Q: What does ωB97M-V/SMD//B3LYP-D4 give for OH⁻-induced rupture of the Si–Si bond in the model silicon cluster SiH3-SiH3 in water (1 further explicit water, etchant at 1 mol/L, associative path) (remark: this method missed its lab check; with so few waters the barrier may be far off)?
A: The effective activation Gibbs energy at 25 °C (maximum rise above the lowest preceding minimum, reactants included) is 35.1 kJ mol⁻¹, the per-bond log10 TST rate (rate in s⁻¹) for 1 M etchant at T = 25 °C is 6.6 and the log_10 of the per-bond second-order Eyring rate constant (M⁻¹ s⁻¹) at 25 °C in the dilute limit is 6.6.

Task: estimate the transition-state theory on r2SCAN+rVV10 result for the reaction Si2H6(g) → SiH3* + SiH3* (dissociative adsorption) at the two atoms of one dimer (bare As and bare As) on adsorbate-free GaAs(001)-β2(2×4) (the dimer is a top one, 2.55 nm² cell) (remark: this method missed its lab check on barriers).
Answer: log10 of the rate in s⁻¹ per unoccupied site for gas-phase reactant at 1 Torr crossing the barrier at 400 °C -10.0, log10 of the rate in s⁻¹ per unoccupied site for gas-phase reactant at 1 Torr crossing the barrier at 550 °C -7.7, log10 of the rate in s⁻¹ per unoccupied site for gas-phase reactant at 1 Torr crossing the barrier at 700 °C -6.1, log10 of the rate constant in s⁻¹ from the adsorbed state at 400 °C -3.4, log10 of the rate constant in s⁻¹ from the adsorbed state at 550 °C -0.5 and log10 of the rate constant in s⁻¹ from the adsorbed state at 700 °C 1.5

Q: What does DFT-PBEsol give for the band of the N-H stretch of hydrogen-bonded NH2 bonded to Hf and Si (the lower in wavenumber of 2 such; one mode per cell) at the reacting site after the step N-HfCl3* + NH3 → N-HfCl2(NH2)* + HCl (earlier: HfCl4 binds at N-H and loses Cl as HCl) on β-Si3N4(0001) with 6.0 NH2 and 6.0 NH per nm² (1.5 nm² cell) (remark: such values missed their lab check in r2SCAN+rVV10; the product may have lower forms)?
A: The harmonic vibrational wavenumber ν̃ is 3005 cm-1.

Q: What does HSE06 on r2SCAN geometries give for an O atom (bonded to 2 In and 2 Ga; 3.71 Å from the defect) at an O vacancy holding one H (charge +1; as H on metal; the missing O was bonded to 3 In and 1 Ga; nearest metals Ga at 1.9 Å, In at 2.3 Å, In at 2.6 Å, In at 2.7 Å and Ga at 3.6 Å) in amorphous In-Ga oxide (In:Ga = 1:1) (remark: such values missed their lab check; a learned potential made the glass)?
A: The ¹⁷O QCC (C_Q) is 2.15 MHz.

Q: What does RPBE on r2SCAN geometries give for Re diffusing by the vacancy mechanism in AlCTa2 (P63/mmc) (on Al's site, paired with a vacancy of Al) (remark: not checked against measurements)?
A: The impurity–vacancy binding energy (positive if attractive) is 0.04 eV.

Q: What does RPBE on rescaled r2SCAN geometries give for the Mn-F pair (Mn on Al's site and F off-centre on a vacant Al site) in Al (Fm-3m) (108-site supercell) (remark: the same calculation in r2SCAN missed its lab check on indium's pairs in Cu and Ag; may include binding to the vacancy beside F; may not be converged with the k-mesh)?
A: The Eb of the most stable configuration found (Eb > 0 for attraction) is 0.061 eV.

Task: estimate the ωB97M-V//ωB97X-D3(BJ) result for the homogeneous gas reaction WOF4 + H2S → W(OH)(SH)F4 (addition route) (remark: not checked against measurements).
Answer: enthalpy change from reactants to products at 298 K 34.6 kJ mol⁻¹, ΔG_rxn (100 °C, 1 bar) 86.4 kJ mol⁻¹, ΔG_rxn (200 °C, 1 bar) 100.3 kJ mol⁻¹, ΔG_rxn (300 °C, 1 bar) 113.9 kJ mol⁻¹ and ΔG_rxn (400 °C, 1 bar) 127.3 kJ mol⁻¹

Q: What does LAK on r2SCAN geometries give for a Zn atom (with a share of the trapped electrons; neighbours O at 1.95 and 1.96 Å; nearest metal In at 2.72 Å; 1.53 Å from the defect) at an O vacancy with one H 3.5 Å away (charge -1; as H on metal; the missing O was bonded to 1 In and 3 Zn; the metals nearest to the vacant site are Zn at 1.5 Å, Zn at 2.0 Å, Zn at 2.1 Å, In at 2.1 Å and In at 3.5 Å) in amorphous indium zinc oxide with an atomic In:Zn ratio of 1:3 (remark: such values missed their lab check; a learned potential made the glass; it may ionize in a larger cell; metals trap two of the electrons, and in HSE06 such forms are almost never as stable as charge +1)?
A: The ⁶⁷Zn quadrupole coupling C_Q (eQV_zz/h) is 42.4 MHz and the EFG asymmetry parameter η is 0.26.

Q: What does r2SCAN+rVV10 give for the band of the Si-O stretch of OH bonded to Hf and Si (one mode per cell) at the reacting site after the step O-Hf(OMe)3* + H2S → O-Hf(OMe)2(SH)* + MeOH (earlier: Hf(OMe)4 monomer binds at O-H and loses OMe as MeOH) on α-cristobalite SiO2(101) with 4.9 single silanols per nm² (1.6 nm² cell) (remark: the product may have lower forms; less sure, as it couples to atoms that were held)?
A: The participation of the named motion in the band is 74 %.

Q: What does DFT-r2SCAN give for an O atom (bonded to 1 In and 3 Zn; 3.81 Å from the defect) at interstitial H (charge +1; as a hydroxyl; nearest metals Zn at 2.4 Å, Zn at 2.4 Å, In at 2.6 Å, Ga at 2.7 Å and In at 2.9 Å) in non-crystalline In–Ga–Zn oxide with [In]:[Ga]:[Zn] = 5:1:6 (remark: such values missed their lab check; a learned potential made the glass)?
A: The ¹⁷O QCC (C_Q) is 1.84 MHz and the EFG asymmetry parameter η is 0.55.

Q: What does PBEsol on r2SCAN+rVV10 geometries give for perovskite CaTiO3 with 3 Nd for Ca and 3 Al for Ti in 8 formula units (one quasi-random cell, stress-free, space group P1, pseudocubic axes a ≤ b ≤ c) (remark: this method missed its lab check)?
A: The optical dielectric constant along the a axis is 5.42, the ion-clamped dielectric constant along b is 5.49 and the ε∞ along c is 5.32.

Task: estimate the ωB97M-V/SMD//B3LYP-D4 with 12 explicit outer waters result for the aqueous deprotonation reaction [Fe(CH2N5)(H2O)5]⁺ → [Fe(CH2N5)(OH)(H2O)4] + H⁺ (ligand, in any protonation state: 5-aminotetrazolate) (remark: this method missed its lab check; the method's mean absolute error on like measurements is 1.6 log units).
Answer: acid ionization constant (pK_a) at 25 °C 8.1 and standard free energy of reaction (ΔG°_r, 25 °C) 46.1 kJ mol⁻¹

Q: What does r2SCAN+rVV10//rev-vdW-DF2 give for CH2CHCHO(a) → CH2CHCO(a) + H(a) on the Ni(111) facet (remark: not checked against measurements)?
A: The reaction energy at infinite separation of the adsorbed species is 0.08 eV.

Task: estimate the RPBE on r2SCAN geometries result for Au migration by the vacancy mechanism in TaN (P-6m2) (on N's site, paired with a vacancy of N) (remark: not checked against measurements; may not be converged with the cell's size; the host rearranges differently round the pair and the lone vacancy).
Answer: impurity–vacancy binding energy (positive if attractive) 1.11 eV

Task: estimate the ωB97M(2) with measured sublimation enthalpies result for the reaction Ir(MeCp)(chd)(g) + 6 HCOOH(g) → Ir(s) + C6H6(g) + 12 CO(g) + 21/2 H2(g) (chd: 1,3-cyclohexadiene) (remark: the same calculation in ωB97M-V missed its lab check).
Answer: heat of reaction at 298 K (ΔH) 9.36 eV

Task: estimate the HISS result for N_O with added F near the a-HfO2/a-In2O3 interface (2.3 Å into the amorphous In2O3 from interface 1) (remark: one site in one model; includes a wider rearrangement of the stack; its depth differs with its charge; not checked against measurements).
Answer: detachment energy of fluorine as a free atom, with the charge state staying at +5 4.22 eV